Simulation summary

According to RPBE//rev-vdW-DF2, HCOO on Ru(0001) with 1.3 dmpd nm⁻² preadsorbed (1.59 nm² cell, dmpd: 2,4-dimethylpentadienyl) (remark: the same calculation in rev-vdW-DF2 missed its lab check on clean surfaces) has a formation energy taking H2O(g), CH4(g) and H2(g) as reference states of 1.56 eV.

At the optB88-vdW//rev-vdW-DF2 level, OC(O)CC(O)O* on Pt(111) (remark: the same calculation in rev-vdW-DF2 missed its lab check) shows a formation energy taking H2O(g), CH4(g) and H2(g) as reference states of 6.45 eV.

According to HSE06, an O vacancy in amorphous In-Ge oxide (In:Ge = 5:1) (mean over sites, Fermi level at the conduction band minimum, against ½O2) (remark: a learned potential made the glass; not checked against measurements) has a ΔEf (charge +2) of 2.27 eV.

According to RPBE//rev-vdW-DF2, the HCOO adsorbate on the Ir(111) slab with a pre-existing adlayer of 1.9 Cp rings/nm² (A = 1.61 nm²) (remark: the same calculation in rev-vdW-DF2 missed its lab check on clean surfaces; the layer has a lower arrangement that the search missed) has a formation energy taking H2O(g), CH4(g) and H2(g) as reference states of 2.29 eV.